HfSiO4 (space group I41/amd), Co on Hf's site, charge +1, spin 3, about C1 symmetry, nucleus: O with 1 Si at 1.62 Å, 1 Co at 2.03 Å and 1 Hf at 2.11 Å, 2.03 Å from the atom with the most spin
functional: DD-PBE0 on HSE06 geometries
remark: a lower, rearranged state exists; the ground state is unsure
isotropic part of the ¹⁷O hyperfine tensor: -9.51 MHz
A_dip(¹⁷O) (A∥ = A_iso + 2A_dip): -4.56 MHz
nuclear quadrupole coupling constant of ¹⁷O: 4.01 MHz
∫(ρ↑ − ρ↓) dV over the atom's Voronoi cell: 0.142 electrons

4H-carborundum, H–vacancy defect pair (H_i–V_C), h configuration on the C sublattice, M(q = +2) = 1 μ_B, M(q = +1) = 0 μ_B, with the q = +1 state metastable
functional: HISS
remark: one charge is never the lowest (negative U); such barriers missed their lab check, and real ones can be far lower
classical thermal barrier for hole capture from the 1D configuration-coordinate model, starting charge state +1: 0.04 eV
ΔE_b for h⁺ capture (Marcus), initial charge state +1: 0.06 eV

Cd–S bond oxidation in Cd(OH)(H2O)2-SH (CdS cluster model) by aqueous H2O2, 3 extra explicit H2O, [etchant] = 1 M, multistep oxidation pathway
functional: LC-ωPBE-D3(BJ)/SMD//B3LYP-D4
remark: this method missed its lab check; the metal has fewer neighbors than in many solids, so may react far more easily than its film; the metal may hold too few waters; ωB97M-V's barriers on metals are below measured ones
Gibbs free energy barrier at 25 °C (largest rise from the reactants or any preceding minimum): 150.3 kJ mol⁻¹
common logarithm of the transition-state theory (TST) rate per bond per second in 1 molar etchant at 25 °C: -13.5

acid hydrolysis of the Si–N bond in the silicon nitride cluster model SiF3-NHSi(NH2)3 by H3O⁺ in aqueous solution, microsolvated by 3 extra waters, 1 mol/L etchant, associative route
functional: PBE0-D3(BJ)/SMD//B3LYP-D4
remark: this method missed its lab check; in ωB97M-V/SMD it lies below a neighboring minimum, so is no barrier from that side
G_rel of the 2nd TS (H transfer, 25 °C, reference: reactants at infinite separation): -30.9 kJ mol⁻¹

GaF3(01-12) with a single GaF3 unit added, reaction Ga* + 3 F* + SiI4(g) → GaF2I(g) + SiFI3(g) at the added Ga atom (originally bonded to 6 F), A = 2.01 nm² per surface cell
functional: r2SCAN+rVV10
remark: this method missed its lab check on which materials etch
energy change of the overall reaction per etched atom: 1.78 eV

monoclinic gallia, vacancy–F defect pair (VGa–FO), CN(Ga site) = 4 O at 1.84 Å on average, CN(O site) = 3 Ga at 1.91 Å on average, total moment 2 μ_B in the 0 charge state and 1 μ_B in the -1 charge state
functional: DD-r2SCAN
ΔQ in the one-dimensional configuration coordinate diagram (0/-1): 2.62 amu^½ Å
largest shift in atomic position between the relaxed 0 and -1 charge states: 0.23 angstrom

freestanding ZrO2 membrane with (001) faces and 6 cation layers, derived from the polar oIII polymorph (Pca2_1), polar axis [001], (1×2) slab, 2 OH⁻/H⁺ adsorbed on the positive/negative faces and 1 Zr-site Sn per 53 Å² cell, dopants in the first cation layer of the positively polarized face
functional: PBEsol on r2SCAN+rVV10 geometries
remark: not checked against measurements; sensitive to the arrangement of H
Δ[E_vac(+P face) − E_vac(−P face)] on doping: 0.02 eV

N2H4* dissociation to 2 NH2* on the Mo(110) surface covered with 12.5 CO per nm², lateral cell area: 1.12 nm²
functional: rev-vdW-DF2
remark: not checked against measurements
ΔE_r (each adsorbed species calculated separately): -1.43 eV

O at the Mo/β-Si3N4 coincidence phase boundary, (110) plane of Mo against (0001) plane of β-Si3N4, 1 solute per 1.05 nm², 15:2 surface unit cell match, twist angle 19.5°, Si3N4 strain 3.6% and 1.5%
functional: PBEsol
remark: the same calculation in r2SCAN missed its lab check; an idealized interface, with no sites tried inside the Si3N4; a lower structure may exist; the fracture surfaces are metastable; the parted face has a broken bond, near which the guest sits; includes a transfer of charge that parted faces wouldn't have
free-surface minus interface segregation energy per solute atom (Rice-Wang, negative = embrittling), with the solute on the Si3N4 fracture surface: 1.00 eV

amorphous Ga-Zn oxide (Ga:Zn = 5:1), O atom (bonded to 3 Ga and 1 Zn; 3.38 Å from the defect) at an O vacancy (charge +2; the missing O was bonded to 2 Ga and 1 Zn; nearest metals Ga at 1.8 Å, Zn at 2.4 Å, Ga at 2.5 Å, Ga at 3.2 Å and Ga at 3.5 Å)
functional: LAK on r2SCAN geometries
remark: such values missed their lab check; a learned potential made the glass
¹⁷O QCC (C_Q): -2.93 MHz

hydroxylated m-HfO2(-111) surface with terminal OH, bridging OH and H2O coverages of 2.3, 2.3 and 2.3 nm⁻², Zn atom (in C2H5Zn; bonded to C, and to 3 O of the surface) of the adsorbed product of the step O-H* + ZnEt2 → O-ZnEt* + C2H6, adsorbate coverage of 0.76 per nm²
functional: PBEsol ΔSCF on r2SCAN+rVV10 geometries
remark: not checked against measurements; the product may have lower forms
Zn 2p3/2 CLS relative to Zn with 2 C neighbors in gaseous Zn(C2H5)2: -2.24 eV

amorphous Ga-Zn oxide (Ga:Zn = 2:1), O atom (bonded to 2 Ga and 1 Zn; 2.77 Å from the defect) at an O vacancy holding two H (charge +2; as one H on metal and a hydroxyl; the missing O was bonded to 2 Ga and 2 Zn; nearest metals Ga at 1.9 Å, Zn at 1.9 Å, Ga at 2.4 Å, Zn at 2.5 Å and Zn at 3.3 Å)
functional: r2SCAN
remark: such values missed their lab check; a learned potential made the glass
¹⁷O QCC (C_Q): 5.47 MHz
η (EFG): 0.30

shorted metal-ferroelectric-metal structure of Pca2_1 Hf0.5Zr0.5O2(001) with Mo(110) as top and bottom electrodes, 8 cation planes thick, ordered alloy, bcc Mo strained to fit the film, abrupt single-domain model, polarization counted from cubic fluorite, with Zn in place of all the outermost cations and 1 O removed for each outermost cation at its top interface, polarized toward the top interface, planes counted from the interface that the polarization points away from
functional: r2SCAN+rVV10
remark: not checked against measurements; the film became distorted at an interface
out-of-plane polar off-centering of cations relative to anions in cation plane 2: 0.28 angstrom
out-of-plane polar off-centering of cations relative to anions in cation plane 3: 0.29 angstrom
out-of-plane polar off-centering of cations relative to anions in cation plane 4: 0.30 angstrom
out-of-plane polar off-centering of cations relative to anions in cation plane 5: 0.30 angstrom
out-of-plane polar off-centering of cations relative to anions in cation plane 6: 0.30 angstrom
out-of-plane polar off-centering of cations relative to anions in cation plane 7: 0.18 angstrom

zirconium monocarbide (space group #225), Ni diffusion via vacancies, on the C sublattice, in a pair with one C vacancy
functional: RPBE on r2SCAN geometries
remark: not checked against measurements; activation energies built on it missed their lab check
3D migration barrier: 2.45 eV
E_saddle,max (solute hops) − E_min (solute–vacancy pair): 0.96 eV

antiferroelectric orthorhombic (Pbca) HfO2 doped with nitrogen at 3.12% of the anion sites and compensated by vacancies at 1.56% of the oxygen sites, lattice-matched to the (111) plane of the polar phase at 0% biaxial strain, in its own lowest-energy orientation, Hf32O61N2 supercell
functional: r2SCAN+rVV10
remark: not checked against measurements
smallest of the three pseudocubic lattice parameters: 5.000 angstrom
intermediate edge length of the pseudocubic cell: 5.074 angstrom
max(a_pc, b_pc, c_pc): 5.219 angstrom

amorphous InZnO_x (In/Zn = 1/5), O atom (bonded to 1 In and 3 Zn; 3.29 Å from the defect) at interstitial H (charge -1; as a hydroxyl; nearest metals Zn at 2.4 Å, Zn at 2.5 Å, Zn at 2.7 Å, Zn at 2.8 Å and Zn at 2.8 Å)
functional: LAK on r2SCAN geometries
remark: such values missed their lab check; a learned potential made the glass; it may ionize in a larger cell; metals trap two of the electrons, and in HSE06 such forms are almost never as stable as charge +1
¹⁷O QCC (C_Q): -1.79 MHz

interstitial oxygen close to the interface of SiO2 with the (11-20) face of 4H-SiC, d = 0.8 Å into a-SiO2 (interface 1), coordination 2 Si for charge 0 and 2 Si for charge -2, Fermi level at the 4H-SiC valence-band maximum, μ from O2 molecules
functional: r2SCAN
remark: one site in one model; its rebonding leaves an atom further out short of a bond; its depth differs with its charge; not checked against measurements
formation energy of the defect with charge q = -1: 0.55 eV

amorphous InZnO_x (In/Zn = 2/1), O atom (bonded to 3 In and 1 Zn; 2.87 Å from the defect) at an O vacancy (charge +2; the missing O was bonded to 4 In; nearest metals In at 2.3 Å, In at 2.4 Å, In at 2.5 Å, In at 2.8 Å and Zn at 3.4 Å)
functional: r2SCAN
remark: not checked against measurements; a learned potential made the glass; without the cell's charged background, about 0.2 eV higher per unit of positive charge; with the core hole its sign may differ
initial-state O 1s binding energy relative to the average for oxygen in the defect-free film: 0.18 eV
defect-induced initial-state shift in the O 1s binding energy of the same atom: 0.28 eV

the gas-phase ligand exchange WO(CH3)Cl3 + Al(CH3)3 → WO(CH3)2Cl2 + Al(CH3)2Cl
functional: ωB97M-V//ωB97X-D3(BJ)
remark: not checked against measurements; DFT didn't confirm the whole path
298 K enthalpy of the transition structure for elementary step 2 of 2 on the singlet PES relative to infinitely separated reactants: -32.2 kJ mol⁻¹

ordered Mg0.5Zn0.5Se (space group #115), vanadium on the Mg site, ordered phase of the alloy
functional: r2SCAN+rVV10 with HSE06 band edges
remark: such peaks were too low in GaN; this method missed its lab check on levels
luminescence band maximum for radiative capture of a hole by the defect with charge 0: 1.33 eV

indium substituting for hafnium near the interface of amorphous HfO2 on amorphous In3GaZn2O8, distance to interface 2 = 0.7 Å, in a-HfO2, O coordination number 8
functional: HISS
remark: one site in one model; a metastable level in HSE06; the same calculation in HSE06 missed its lab check
ε(0/-1) − E_VBM, a-In3GaZn2O8: 1.49 eV

amorphous In-Ga oxide (In:Ga = 1:2), O atom (bonded to 3 Ga; 2.99 Å from the defect) at an O vacancy holding one H (charge +1; as H on metal; the missing O was bonded to 3 Ga; nearest metals Ga at 1.9 Å, Ga at 2.3 Å, Ga at 2.7 Å, Ga at 2.9 Å and Ga at 2.9 Å)
functional: r2SCAN
remark: not checked against measurements; a learned potential made the glass; without the cell's charged background, about 0.2 eV higher per unit of positive charge; with the core hole its sign may differ
initial-state O 1s binding energy relative to the average for oxygen in the defect-free film: 0.32 eV
defect-induced initial-state shift in the O 1s binding energy of the same atom: 0.13 eV

nickel disilicide (space group #225), Ge on the Ni site (GeNi), chemical potentials bounded by the elemental phases or spontaneous vacancy formation, competing compounds not considered
functional: PBEsol on r2SCAN geometries
remark: not checked against measurements
Ge impurity formation energy in the Ni-rich limit, referenced to bulk Ge: 3.86 eV
Ge impurity formation energy in the Si-rich limit, referenced to bulk Ge: 2.51 eV

dinickel silicide (space group #62), Pd diffusion via vacancies, at a Ni lattice site with a paired Ni vacancy, cell axes ordered b < a < c, rich limits bounded by the pure elements or by spontaneously forming vacancies, no competing compounds included
functional: optB86b-vdW on r2SCAN geometries
remark: the same calculation in r2SCAN missed its lab check; diffusion in real samples may be far faster
activation energy of diffusion with equilibrium vacancies, Ni-rich: 2.38 eV
activation energy of diffusion with equilibrium vacancies, Si-rich: 1.58 eV

amorphous InGaO_x (In/Ga = 1/1), O atom (of a hydroxyl; neighbours In at 2.09 Å (which has 6 O), In at 2.23 Å (5 O); H at 0.980 Å; 0.98 Å from the defect) at interstitial H (charge -1; as a hydroxyl; nearest metals Ga at 2.4 Å, In at 2.5 Å, In at 2.6 Å, Ga at 2.6 Å and Ga at 2.8 Å)
functional: r2SCAN
remark: such values missed their lab check; a learned potential made the glass; it may ionize in a larger cell; metals trap two of the electrons, and in HSE06 such forms are almost never as stable as charge +1; includes a lasting rearrangement of the glass; the sign means little, as η is near 1
¹⁷O QCC (C_Q): 4.63 MHz
η (EFG): 0.94

layered hexagonal (held flat) GaN with Mg on 16.7% of the cation sites and Ge on 16.7% of the cation sites, stress-free, one quasi-random Ga32Mg8Ge8N48 cell
functional: r2SCAN+rVV10
mean net Bader charge of Ga: 1.70 e
mean net Bader charge of Mg: 1.71 e
mean net Bader charge of Ge: 2.09 e
mean net Bader charge of N: -1.77 e

amorphous As2Se3, reaction As-Se + NH3 → As-NH2 + H-Se of one molecule with one As-Se bond, mean over 3 typical bonds
functional: PBE0-D3(BJ) on r2SCAN+rVV10 geometries
remark: the same calculation in r2SCAN+rVV10 missed its lab check on reaction energies; a learned potential made the glass; at some sites the attacked bond doesn't fully break
reaction energy relative to the gas-phase molecule and the pristine glass (negative = exothermic): 1.12 eV

initially bare Rh(100), after adsorbing 0.9 F per nm², reaction HF(g) → F(surface) + 1/2 H2(g), 1.15 nm² cell
functional: RPBE//r2SCAN+rVV10
remark: r2SCAN+rVV10 missed its lab check
mean reaction energy between zero coverage and this coverage: 0.20 eV

Br-covered GaAs(110) at a coverage of 5.9 Br atoms/nm², starting from the clean surface, A = 1.35 nm² per surface cell
functional: r2SCAN+rVV10
remark: a rebuilt layer, which a real surface needn't reach
mean QTAIM (Bader) atomic charge of added Br bonded to 2 Ga: -0.51 e
r(Br-Ga), average bond length for added Br atoms bonded to 2 Ga: 2.510 angstrom

amorphous In-Ga-Zn-O (In:Ga:Zn = 3:2:1), O atom (bonded to 2 In and 1 Ga; 3.35 Å from the defect) at an O vacancy (charge +2; the missing O was bonded to 1 In, 2 Ga and 1 Zn; nearest metals In at 2.3 Å, Zn at 2.4 Å, Ga at 2.6 Å, Ga at 2.7 Å and Ga at 3.1 Å)
functional: r2SCAN
remark: such values missed their lab check; a learned potential made the glass
¹⁷O QCC (C_Q): -3.32 MHz
η (EFG): 0.43

ordered Hf0.5Zr0.5O2 (space group #7), Y–Sc defect pair (YZr–ScHf), polar orthorhombic phase, Hf and Zr in alternate (001) planes, charge -1, spin 1/2, about C1 symmetry, nucleus: Hf with 7 O at 2.03 to 2.26 Å, 4.55 Å from the atom with the most spin
functional: HSE06
remark: this charge is never the stable one; the isotropic part lacks core polarization
principal component of A(¹⁷⁷Hf) with the smallest absolute value: 2.67 MHz
hafnium-177 hyperfine interaction tensor eigenvalue with the middle absolute value: 2.75 MHz
principal component of A(¹⁷⁷Hf) with the largest absolute value: 7.53 MHz

interstitial B near the interface of amorphous Al2O3 on amorphous InGaZn4O7, 1.2 Å into the amorphous InGaZn4O7 from interface 1, bonded to 3 O at charge +3, bonded to 3 O at charge +1
functional: HISS
remark: one site in one model; includes a wider rearrangement of the stack; not converged with the cell's size; its depth differs with its charge; the same calculation in HSE06 missed its lab check
effective correlation energy U_eff at charge state +2: -3.40 eV